DFT results

## V2LuK2RbO8 (P-3m1, trigonal)
r2SCAN results
effective hole mass mh* along the direction of largest mass: 6.28 mₑ
VB1–VB2 splitting at the VBM: 0.15 eV
minimum interband spacing to the next-higher band over near-edge electron states: 0.00 eV
minimum splitting between the top two valence bands near the VBM: 0.00 eV

## Ba2ZnO2Te (P4/mmm)
r2SCAN results
effective hole mass mh* along the direction of largest mass: 2.57 mₑ
VB1–VB2 splitting at the VBM: 0.00 eV
minimum interband spacing to the next-higher band over near-edge electron states: 2.34 eV
minimum splitting between the top two valence bands near the VBM: 0.00 eV

## In2SeS (R3m)
r²SCAN+rVV10 results
effective hole mass mh* along the direction of largest mass: 1.95 mₑ
VB1–VB2 splitting at the VBM: 0.99 eV
minimum interband spacing to the next-higher band over near-edge electron states: 1.80 eV
minimum splitting between the top two valence bands near the VBM: 0.90 eV
average in-plane me*: 0.18 mₑ

## AgK2PBr6 (R-3, rhombohedral)
r²SCAN+rVV10 results
effective hole mass mh* along the direction of largest mass: 0.41 mₑ
VB1–VB2 splitting at the VBM: 1.05 eV
minimum interband spacing to the next-higher band over near-edge electron states: 1.79 eV
minimum splitting between the top two valence bands near the VBM: 0.95 eV
m*_max (electrons and holes, all directions): 0.41 mₑ
larger of the electron and hole density-of-states effective masses: 1.10 mₑ

## SnGe2O5 (P-1, triclinic)
r2SCAN results
effective hole mass mh* along the direction of largest mass: 8.80 mₑ
VB1–VB2 splitting at the VBM: 0.28 eV
minimum interband spacing to the next-higher band over near-edge electron states: 1.63 eV
minimum splitting between the top two valence bands near the VBM: 0.13 eV

## post-titanite CaGe2O5
r2SCAN results
effective hole mass mh* along the direction of largest mass: 24.14 mₑ
VB1–VB2 splitting at the VBM: 0.11 eV
minimum interband spacing to the next-higher band over near-edge electron states: 2.06 eV
minimum splitting between the top two valence bands near the VBM: 0.00 eV
energy separation between the CBM and the opposite-spin conduction band edge: 0.00 eV
magnitude of the exchange splitting of the valence band edge: 0.00 eV

## Bi2BaSb2O9 (I4/mmm, tetragonal)
r2SCAN results
effective hole mass mh* along the direction of largest mass: 3.57 mₑ
VB1–VB2 splitting at the VBM: 0.17 eV
minimum interband spacing to the next-higher band over near-edge electron states: 1.86 eV
minimum splitting between the top two valence bands near the VBM: 0.04 eV

## In2PbK2O6 (C2/m, monoclinic)
r2SCAN results
effective hole mass mh* along the direction of largest mass: 26.84 mₑ
VB1–VB2 splitting at the VBM: 0.29 eV
minimum interband spacing to the next-higher band over near-edge electron states: 3.37 eV
minimum splitting between the top two valence bands near the VBM: 0.00 eV
energy separation between the CBM and the opposite-spin conduction band edge: 0.00 eV
magnitude of the exchange splitting of the valence band edge: 0.00 eV

## 8H-ZnS
r2SCAN results
effective hole mass mh* along the direction of largest mass: 1.29 mₑ
VB1–VB2 splitting at the VBM: 0.00 eV
minimum interband spacing to the next-higher band over near-edge electron states: 0.43 eV
minimum splitting between the top two valence bands near the VBM: 0.00 eV
mean effective mass m* of the heavier charge carrier: 1.13 mₑ
⟨m*⟩(heavier carrier)/⟨m*⟩(lighter carrier): 5.50
experiment: ZnS (wurtzite, P63mc): hole mass = 0.6 m_e

## BeLiP (P4/nmm, tetragonal)
r2SCAN results
effective hole mass mh* along the direction of largest mass: 0.98 mₑ
VB1–VB2 splitting at the VBM: 0.65 eV
minimum interband spacing to the next-higher band over near-edge electron states: 1.18 eV
minimum splitting between the top two valence bands near the VBM: 0.00 eV
energy separation between the CBM and the opposite-spin conduction band edge: 0.00 eV
magnitude of the exchange splitting of the valence band edge: 0.00 eV

## Mn3As2 (Pn-3m)
r²SCAN+rVV10 results
effective hole mass mh* along the direction of largest mass: 1.30 mₑ
VB1–VB2 splitting at the VBM: 0.40 eV
minimum interband spacing to the next-higher band over near-edge electron states: 0.41 eV
minimum splitting between the top two valence bands near the VBM: 0.02 eV

## TlIn2Br3 (Cmcm)
r2SCAN results
effective hole mass mh* along the direction of largest mass: 27.97 mₑ
VB1–VB2 splitting at the VBM: 0.38 eV
minimum interband spacing to the next-higher band over near-edge electron states: 0.40 eV
minimum splitting between the top two valence bands near the VBM: 0.31 eV
energy separation between the CBM and the opposite-spin conduction band edge: 0.00 eV
magnitude of the exchange splitting of the valence band edge: 0.00 eV

## BiYTe3 (R3m, rhombohedral)
r²SCAN+rVV10 results
effective hole mass mh* along the direction of largest mass: 0.65 mₑ
density of states effective mass of holes mdh: 0.82 mₑ
VB1–VB2 splitting at the VBM: 0.27 eV
minimum splitting between the top two valence bands near the VBM: 0.20 eV

## CsGeAs3O6 (R3m, rhombohedral)
r2SCAN results
remark: or more
effective hole mass mh* along the direction of largest mass: 50 mₑ

## ordered Hg0.5Cd0.5I2 (P-4m2, tetragonal)
r2SCAN results
effective hole mass mh* along the direction of largest mass: 1.85 mₑ
VB1–VB2 splitting at the VBM: 0.00 eV
minimum interband spacing to the next-higher band over near-edge electron states: 1.30 eV
minimum splitting between the top two valence bands near the VBM: 0.00 eV
energy separation between the CBM and the opposite-spin conduction band edge: 0.00 eV
magnitude of the exchange splitting of the valence band edge: 0.00 eV

## Cs2AgSbCl6 double perovskite (Fm-3m)
r2SCAN results
effective hole mass mh* along the direction of largest mass: 0.44 mₑ
VB1–VB2 splitting at the VBM: 1.24 eV
minimum interband spacing to the next-higher band over near-edge electron states: 1.82 eV
minimum splitting between the top two valence bands near the VBM: 1.13 eV
energy separation between the CBM and the opposite-spin conduction band edge: 0.00 eV
magnitude of the exchange splitting of the valence band edge: 0.00 eV

## Zn2CaO3 (Cmc21, orthorhombic)
r2SCAN results
effective hole mass mh* along the direction of largest mass: 6.411 mₑ
VB1–VB2 splitting at the VBM: 0.13 eV

## ZnHfN2 (P3m1)
r2SCAN results
effective hole mass mh* along the direction of largest mass: 1.61 mₑ
density of states effective mass of holes mdh: 1.19 mₑ
VB1–VB2 splitting at the VBM: 0.00 eV
minimum splitting between the top two valence bands near the VBM: 0.00 eV
limited DOS effective mass of electrons: 5.72 mₑ

## NaMnAs (P4/nmm)
r2SCAN results
effective hole mass mh* along the direction of largest mass: 10.77 mₑ
VB1–VB2 splitting at the VBM: 0.00 eV
minimum interband spacing to the next-higher band over near-edge electron states: 0.00 eV
minimum splitting between the top two valence bands near the VBM: 0.00 eV

## HfTl2Cl6 (Fm-3m, cubic)
r2SCAN results
effective hole mass mh* along the direction of largest mass: 1.906 mₑ
VB1–VB2 splitting at the VBM: 0.07 eV
mean effective mass m* of the heavier charge carrier: 2.33 mₑ
⟨m*⟩(heavier carrier)/⟨m*⟩(lighter carrier): 1.22

## CuMg2I2Br3 (P21/m)
r²SCAN+rVV10 results
remark: or more
effective hole mass mh* along the direction of largest mass: 50 mₑ

## In3SCl (R3c, rhombohedral)
r²SCAN+rVV10 results
effective hole mass mh* along the direction of largest mass: 2.53 mₑ
VB1–VB2 splitting at the VBM: 0.92 eV
minimum interband spacing to the next-higher band over near-edge electron states: 0.12 eV
minimum splitting between the top two valence bands near the VBM: 0.45 eV
mean effective mass m* of the heavier charge carrier: 1.75 mₑ

## α-SnO (P4/nmm, tetragonal)
r2SCAN results
effective hole mass mh* along the direction of largest mass: 2.25 mₑ
VB1–VB2 splitting at the VBM: 3.00 eV
minimum interband spacing to the next-higher band over near-edge electron states: 0.00 eV
minimum splitting between the top two valence bands near the VBM: 3.00 eV
avg. in-plane mh* from r2SCAN: 2.25 mₑ

## spinel MgLu2Se4
r²SCAN+rVV10 results
effective hole mass mh* along the direction of largest mass: 0.89 mₑ
VB1–VB2 splitting at the VBM: 0.00 eV
minimum interband spacing to the next-higher band over near-edge electron states: 0.51 eV
minimum splitting between the top two valence bands near the VBM: 0.00 eV

## Lu2CI2 (R-3m, rhombohedral)
r²SCAN+rVV10 results
effective hole mass mh* along the direction of largest mass: 3.48 mₑ
VB1–VB2 splitting at the VBM: 0.00 eV
minimum interband spacing to the next-higher band over near-edge electron states: 2.87 eV
minimum splitting between the top two valence bands near the VBM: 0.00 eV
average in-plane hole effective mass: 0.41 mₑ

## NbSe2Br2 (C2/m)
r2SCAN results
effective hole mass mh* along the direction of largest mass: 5.03 mₑ
VB1–VB2 splitting at the VBM: 1.10 eV
minimum interband spacing to the next-higher band over near-edge electron states: 0.77 eV
minimum splitting between the top two valence bands near the VBM: 0.84 eV
avg. in-plane mh* from r2SCAN: 2.81 mₑ

## MoSBr (F-43m, cubic)
r²SCAN+rVV10 results
effective hole mass mh* along the direction of largest mass: 12.809 mₑ
VB1–VB2 splitting at the VBM: 0.00 eV
limited DOS effective mass of electrons: 1.58 mₑ

## SmSI (R-3m, rhombohedral)
r2SCAN results
effective hole mass mh* along the direction of largest mass: 1.23 mₑ
density of states effective mass of holes mdh: 0.90 mₑ
VB1–VB2 splitting at the VBM: 0.64 eV
minimum splitting between the top two valence bands near the VBM: 0.54 eV

## ZnNaAs (Pca21, orthorhombic)
r2SCAN results
effective hole mass mh* along the direction of largest mass: 1.44 mₑ
VB1–VB2 splitting at the VBM: 0.41 eV
minimum interband spacing to the next-higher band over near-edge electron states: 0.25 eV
minimum splitting between the top two valence bands near the VBM: 0.03 eV
mean effective mass m* of the heavier charge carrier: 0.53 mₑ

## Sr3Li4Si2N6 (C2/m, monoclinic)
r2SCAN results
effective hole mass mh* along the direction of largest mass: 9.68 mₑ
VB1–VB2 splitting at the VBM: 0.69 eV
minimum interband spacing to the next-higher band over near-edge electron states: 0.89 eV
minimum splitting between the top two valence bands near the VBM: 0.19 eV
energy separation between the CBM and the opposite-spin conduction band edge: 0.00 eV
magnitude of the exchange splitting of the valence band edge: 0.00 eV

## Ti2NaN3 (Cmcm, orthorhombic)
r2SCAN results
effective hole mass mh* along the direction of largest mass: 8.47 mₑ
VB1–VB2 splitting at the VBM: 0.66 eV
minimum interband spacing to the next-higher band over near-edge electron states: 1.46 eV
minimum splitting between the top two valence bands near the VBM: 0.56 eV
mean effective mass m* of the heavier charge carrier: 0.20 mₑ

## CrSeBr (Pmmn)
r2SCAN results
effective hole mass mh* along the direction of largest mass: 3.24 mₑ
VB1–VB2 splitting at the VBM: 0.25 eV
minimum interband spacing to the next-higher band over near-edge electron states: 0.00 eV
minimum splitting between the top two valence bands near the VBM: 0.14 eV